Relaxed structures from a DFT study of these cases:
- perovskite SrZrO3 with 6 Hf for Zr in 8 formula units; one quasi-random cell, stress-free
- perovskite SrHfO3; stress-free

They can include metastable forms, forms that only their symmetry keeps from distorting, and reference structures, such as a clean host or a free molecule. Many lattices were held, and may come from another functional. Learned potentials proposed many of the starting structures, and made any amorphous part.

A crystal, started in the perovskite structure (Hf3Sr4ZrO12), relaxed in PBEsol with the lattice free:
{"group": "P2_1/m", "cell": {"a": 8.158, "b": 8.139, "c": 8.158, "beta": 90.45}, "sites": [["Hf", "2b", 0.5, 0, 0], ["Hf", "2c", 0, 0, 0.5], ["Hf", "2d", 0.5, 0, 0.5], ["O", "2e", 0.0264, 0.75, 0.5473], ["O", "2e", 0.049, 0.25, 0.0291], ["O", "2e", 0.4556, 0.75, 0.4729], ["O", "2e", 0.4702, 0.25, 0.9553], ["O", "4f", 0.0345, 0.5409, 0.2509], ["O", "4f", 0.2501, 0.0378, 0.5346], ["O", "4f", 0.2507, 0.5411, 0.9653], ["O", "4f", 0.4651, 0.0375, 0.25], ["Sr", "2e", 0.2314, 0.25, 0.7611], ["Sr", "2e", 0.2394, 0.25, 0.2691], ["Sr", "2e", 0.263, 0.75, 0.2316], ["Sr", "2e", 0.2688, 0.75, 0.7375], ["Zr", "2a", 0, 0, 0]]}

A crystal, started in the perovskite structure (Hf3Sr4ZrO12), relaxed in r2SCAN+rVV10 with the lattice free:
{"group": "P2_1/m", "cell": {"a": 8.168, "b": 8.153, "c": 8.168, "beta": 90.3}, "sites": [["Hf", "2b", 0.5, 0, 0], ["Hf", "2c", 0, 0, 0.5], ["Hf", "2d", 0.5, 0, 0.5], ["O", "2e", 0.0254, 0.75, 0.545], ["O", "2e", 0.0472, 0.25, 0.0291], ["O", "2e", 0.4591, 0.75, 0.4738], ["O", "2e", 0.47, 0.25, 0.9586], ["O", "4f", 0.0336, 0.5395, 0.2512], ["O", "4f", 0.2502, 0.0353, 0.5336], ["O", "4f", 0.2511, 0.5399, 0.9662], ["O", "4f", 0.4661, 0.0351, 0.25], ["Sr", "2e", 0.2336, 0.25, 0.7598], ["Sr", "2e", 0.2409, 0.25, 0.2674], ["Sr", "2e", 0.2625, 0.75, 0.2338], ["Sr", "2e", 0.2668, 0.75, 0.7382], ["Zr", "2a", 0, 0, 0]]}

A crystal, started in the perovskite structure (Hf3Sr4ZrO12), relaxed in LDA with the lattice free:
{"group": "P2_1/m", "cell": {"a": 8.09, "b": 8.068, "c": 8.09, "beta": 90.51}, "sites": [["Hf", "2b", 0.5, 0, 0], ["Hf", "2c", 0, 0, 0.5], ["Hf", "2d", 0.5, 0, 0.5], ["O", "2e", 0.027, 0.75, 0.5493], ["O", "2e", 0.0513, 0.25, 0.0296], ["O", "2e", 0.4538, 0.75, 0.4722], ["O", "2e", 0.4695, 0.25, 0.9534], ["O", "4f", 0.036, 0.5424, 0.251], ["O", "4f", 0.2502, 0.0392, 0.536], ["O", "4f", 0.2507, 0.5427, 0.9639], ["O", "4f", 0.4637, 0.039, 0.2499], ["Sr", "2e", 0.23, 0.25, 0.7619], ["Sr", "2e", 0.2386, 0.25, 0.2707], ["Sr", "2e", 0.2641, 0.75, 0.2301], ["Sr", "2e", 0.2703, 0.75, 0.7365], ["Zr", "2a", 0, 0, 0]]}
